First-principles data

With r2SCAN, we obtain for the (11-20) surface of LaCoO3 [R-3c] (8.1 Å film) an ionisation energy of 5.28 eV.

Calculations on the (11-20) surface of B2NP [P3m1] (8.6 Å film) with HSE06@PBE yield an ionisation energy of 5.03 eV.

With PBE+D3(BJ), we obtain for a nanosheet of monoclinic BiNbS₂Se₂ [#6] (number of layers: 1) an ionisation energy of 5.53 eV.

With HSE06@PBE, we obtain for the (10-10) surface of wurtzite AlN [P63mc] (8.1 Å film) an ionisation energy of 6.55 eV. As measured, AlN (P63mc) has an ionisation energy of 9.5 eV (air-exposed epitaxial film, unchanged after sputter and anneal, synchrotron ARUPS).

With r2SCAN, we obtain for the orthorhombic lithium thiogallate (100) surface [#31] (film 17.1 angstroms in thickness) an ionisation energy of 6.27 eV.

With HSE06, we obtain for the (110) surface of BN [F-43m] (6.4 Å film) an ionisation energy of 7.47 eV.

With HSE06@PBE, we obtain for the (010) surface of SnSi5 [Imm2] (5.9 Å film, hydrogen-capped) an ionisation energy of 4.69 eV.

With rev-vdW-DF2, we obtain for a sheet of In3GaSe3S an ionisation energy of 6.12 eV.

With HSE06@PBE, we obtain for the monoclinic Ge₂SiN₄ (010) surface [#11] (film 7.6 angstroms in thickness) an ionisation energy of 6.73 eV.

Calculations on the rhombohedral Cd₂PI (11-20) surface [#160] (film 8.7 angstroms in thickness) with PBE+D3 yield an ionisation energy of 5.16 eV.

With r2SCAN, we obtain for a (100)-oriented surface of lautite (CuAsS) (film 17.1 angstroms in thickness) an ionisation energy of 4.46 eV.

Calculations on the (11-20) surface of Al2NP [P3m1] (10.5 Å film) with BLYP yield an ionisation energy of 4.68 eV.